DFT results

## K4HClBr2 (P2/m), +1.5% biaxial strain in the (001) plane
DFT (PBEsol) results
lowest optical phonon frequency at Γ (imaginary shown as negative): 44.96 1/cm
mean clamped-ion dielectric constant: 2.601
orientationally averaged refractive index in the long-wavelength limit: 1.613

## tetragonal HfTiN₂S (I4mm), +0.5% isotropic strain within the (001) plane
DFT-LDA results
lowest optical phonon frequency at Γ (imaginary shown as negative): 65.21 1/cm

## hexagonal PbCdSSe (P6₃mc), in the unit cell of HgCdSSe
DFT-LDA results
lowest optical phonon frequency at Γ (imaginary shown as negative): -36.72 1/cm

## tetragonal Al₂SiTe (I4̄2d), sheared by +2.25% between the [001] and [100] axes
r2SCAN meta-GGA results
lowest optical phonon frequency at Γ (imaginary shown as negative): 80.99 1/cm

## trigonal ZrCo₂P₂ (P3̄m1), external pressure of 3 GPa
r2SCAN meta-GGA results
lowest optical phonon frequency at Γ (imaginary shown as negative): 176.4 1/cm

## rhombohedral KNaPb₂Br₆ (R3), uniaxial strain ∥ [11̄00]: +1.6%
DFT (PBEsol) results
lowest optical phonon frequency at Γ (imaginary shown as negative): 37.29 1/cm
mean clamped-ion dielectric constant: 4.243
orientationally averaged refractive index in the long-wavelength limit: 2.060

## cubic Ru₃Pt (Pm3̄m), in the unit cell of Fe₃Pt
MACE-MPA-0 (machine-learned potential) results
lowest optical phonon frequency at Γ (imaginary shown as negative): 158.6 1/cm

## trigonal CsPbBiBr₆ (P312), in the unit cell of CsPbBiCl₆
DFT (PBEsol) results
lowest optical phonon frequency at Γ (imaginary shown as negative): -25.01 1/cm
mean clamped-ion dielectric constant: 4.000
orientationally averaged refractive index in the long-wavelength limit: 2.000
double refraction (ne − no): -0.135